{"formula": "CrSrTlCl6", "sg": "P-31c, #163", "xc": "r2SCAN+U+rVV10", "formation energy from the elements [eV/atom]": -1.79}
{"formula": "BiTl2CsI6", "sg": "R3, #146", "xc": "r2SCAN+rVV10", "formation energy from the elements [eV/atom]": -0.81}
{"formula": "KCuTiSe2S", "sg": "P21/m", "xc": "DFT (r2SCAN)", "formation energy from the elements [eV/atom]": -1.21}
{"formula": "AlRh3Y2", "sg": "R-3m, #166", "xc": "DFT (r2SCAN)", "formation energy from the elements [eV/atom]": -0.95}
{"formula": "InPt8Ca3", "sg": "R3m, #160", "xc": "DFT (r2SCAN)", "formation energy from the elements [eV/atom]": -0.89}
{"formula": "Ga15In2Zn2", "sg": "R-3m, #166", "xc": "DFT (r2SCAN)", "formation energy from the elements [eV/atom]": 0.14}
{"formula": "Pd5Ni4", "sg": "I4/mmm, #139", "xc": "DFT (r2SCAN)", "formation energy from the elements [eV/atom]": 0.02}
{"formula": "WMoPt3", "sg": "C2/m", "xc": "DFT (r2SCAN)", "formation energy from the elements [eV/atom]": -0.26}
{"formula": "NpMnBa3S6", "sg": "R-3c, #167", "xc": "r2SCAN+rVV10", "formation energy from the elements [eV/atom]": -2.10}
{"formula": "InRh5Hf4", "sg": "P4/mmm, #123", "xc": "DFT (r2SCAN)", "formation energy from the elements [eV/atom]": -0.85}
{"formula": "La3SrSb3", "sg": "P213, #198", "xc": "r2SCAN+rVV10", "formation energy from the elements [eV/atom]": -1.31}
{"formula": "Pt2VTi", "sg": "P4/mmm, #123", "xc": "DFT (r2SCAN)", "formation energy from the elements [eV/atom]": -0.80}
{"formula": "Rh2PdCoO6", "sg": "Cmmm, #65", "xc": "r2SCAN+U", "formation energy from the elements [eV/atom]": -0.97}
{"formula": "GaSc3O", "sg": "C2/c, #15", "xc": "DFT (r2SCAN)", "formation energy from the elements [eV/atom]": -1.55}
{"formula": "PtLa4SeS2", "sg": "P2/m, #10", "xc": "r2SCAN+rVV10", "formation energy from the elements [eV/atom]": -2.06}
{"formula": "Ir2CoSe6", "sg": "Pnnm, #58", "xc": "DFT (r2SCAN)", "formation energy from the elements [eV/atom]": -0.31}
{"formula": "V2YTbO8", "sg": "I-4m2, #119", "xc": "DFT (r2SCAN)", "formation energy from the elements [eV/atom]": -3.30}
{"formula": "ScMgCo", "sg": "I4mm", "xc": "DFT (r2SCAN)", "formation energy from the elements [eV/atom]": -0.08}
{"formula": "UAuCsTe3", "sg": "Cmcm, #63", "xc": "r2SCAN+rVV10", "formation energy from the elements [eV/atom]": -0.96}
{"formula": "Co4Hf5", "sg": "C2/m, #12", "xc": "DFT (r2SCAN)", "formation energy from the elements [eV/atom]": -0.19}
{"formula": "PbGe3Br8", "sg": "R-3m", "xc": "r2SCAN+rVV10", "formation energy from the elements [eV/atom]": -0.65}
{"formula": "SnBaLi2Se4", "sg": "I-42m, #121", "xc": "r2SCAN+rVV10", "formation energy from the elements [eV/atom]": -1.36}
{"formula": "Mn2LaSi2", "sg": "I4/mmm, #139", "xc": "DFT (r2SCAN)", "formation energy from the elements [eV/atom]": -0.63}
{"formula": "SrMg3Pd2", "sg": "P6/mmm", "xc": "DFT (r2SCAN)", "formation energy from the elements [eV/atom]": -0.50}
{"formula": "Ba4Sr3", "sg": "P6/mmm", "xc": "DFT (r2SCAN)", "formation energy from the elements [eV/atom]": 0.01}
{"formula": "C12H16Cl3N8Rh", "sg": "P-1, #2", "xc": "r2SCAN+rVV10", "formation energy from the elements [eV/atom]": -0.14}
{"formula": "Mn2RaAs2", "sg": "I4/mmm, #139", "xc": "r2SCAN+rVV10", "formation energy from the elements [eV/atom]": -0.95}
{"formula": "C26H22N4O6", "sg": "P-1, #2", "xc": "r2SCAN+rVV10", "formation energy from the elements [eV/atom]": -0.19}
{"formula": "Co3Mn2Nb", "sg": "Cmmm, #65", "xc": "DFT (r2SCAN)", "formation energy from the elements [eV/atom]": -0.20}
{"formula": "Al4Ga4La3", "sg": "Immm, #71", "xc": "DFT (r2SCAN)", "formation energy from the elements [eV/atom]": -0.65}
{"formula": "LiK4Rb3I8", "sg": "R-3m, #166", "xc": "r2SCAN+rVV10", "formation energy from the elements [eV/atom]": -1.63}
{"formula": "Cu2RuSc2", "sg": "I4/mmm, #139", "xc": "DFT (r2SCAN)", "formation energy from the elements [eV/atom]": -0.43}